First-principles data

We ran r2SCAN on a neutral In vacancy (V_In) (site 4 of 4) in In4GaAl3N8 (No. 6) (32-atom cell, from the pure elements) and found that its defect formation enthalpy ΔHf is 6.1 eV.
When a neutral Sb vacancy in Sc4SbTe3 (Cmmm) (32-atom cell, from the pure elements) is calculated with HSE06 (remark: doubtful: it includes the strain energy of another functional's geometry), the defect formation enthalpy ΔHf is 2.5 eV.
When a neutral Ta vacancy (site 2 of 3) in TiTa3Mo4 (P4/mmm) (32-atom cell, from the pure elements) is calculated with r2SCAN+SOC (remark: doubtful: it includes the strain energy of another functional's geometry), the defect formation enthalpy ΔHf is 4.4 eV.
We ran HSE06 on a neutral H vacancy (V_H) (1-fold site) in Cs3PdH5 (No. 127) (36-atom cell, from the pure elements) (remark: doubtful: it includes the strain energy of another functional's geometry) and found that its defect formation enthalpy ΔHf is 1.1 eV.
We ran r2SCAN+rVV10 on neutral interstitial H (H_i) in Pd3As (No. 1) (32-atom cell, Pd-rich) (remark: doubtful: it includes the strain energy of another functional's geometry) and found that its defect formation enthalpy ΔHf is 0.1 eV.
When a neutral Nb vacancy (Vac_Nb) (next to 12 Nb and 2 V) in Nb7V (No. 139) (32-atom cell, V-rich) is calculated with PET-OMAD-S (machine-learned potential), the defect formation enthalpy ΔHf is 2.7 eV.
When a neutral Te vacancy (V_Te) (site 2 of 3) in Cd2STe (No. 156) (36-atom cell, from the pure elements) is calculated with r2SCAN (remark: doubtful: two programs disagree under PBEsol), the defect formation enthalpy ΔHf is 2.3 eV.
When a neutral In-on-Ga antisite (site 1 of 4) in InGa4Al3N8 (P3m1) (48-atom cell, from the pure elements) is calculated with r2SCAN, the defect formation enthalpy ΔHf is 1.5 eV.